DFT results

HSE gives AlZnNO in Pca2_1 a calculated widest gap near the Fermi level of 3.640 eV and a calculated gap between filled and empty levels of 3.640 eV.
r²SCAN predicts that the V(Mo)^0 defect (next to 3 Se and 3 Te) in Mo2SSe2Te in P-6m2 (36-atom cell) (remark: doubtful) has a net spin moment of the cell of 0.125 μB and a largest spin moment on one atom of 0.037 μB.
r²SCAN gives HgCdS2(100) in P-4m2 (10.4 Å film) an electron affinity of 4.69 eV.
r²SCAN predicts that a slab cut parallel to the (100) plane of Hf5C4N (about 11 Å thick ({310} on the underlying cubic axes), with Si for the outermost C) has a density of states within about 0.2 eV of the Fermi level of 0.173 states/eV per atom.
SCAN+rVV10 gives the V(N)^0 defect (next to 3 Al and 1 Sc) in AlScN2 in R3m (32-atom cell) (remark: doubtful: the moment doesn't fit the electron count, so bands are partly filled on this k-mesh) a net spin moment of the cell of 0.624 μB and a largest spin moment on one atom of 0.103 μB.
GAM predicts that the (110) surface of Ba5Ga in P4/mmm (11.7 Å film) (remark: doubtful: it includes the strain energy of another functional's geometry) has a surface energy of 0.36 J/m².
PBEsol0 predicts that tetragonal zinc phosphide has a calculated widest gap near the Fermi level of 1.766 eV and a calculated gap between filled and empty levels of 1.766 eV. Experimentally, it has a band gap of 1.5 eV (300 K, direct).
HSE gives a slab cut parallel to the (010) plane of Mo2V (about 11 Å thick ({110} on the underlying cubic axes)) a work function of 4.64 eV.